DFT results

Task: estimate the PET-OMAD-S (machine-learned potential) result for tetragonal Cs₃Rb₂Br₂I₃ (I4/mmm) (+1.6% uniaxial strain along [001]).
Answer: volume 49.9 Å³ per atom

Task: estimate the PET-OMat-S (machine-learned potential) result for hexagonal Ta₂Ti₃Si (P6₃/mmc) (remark: doubtful: it relaxed to a cell whose proportions differ from the given one's by over 8%).
Answer: volume 16.8 Å³ per atom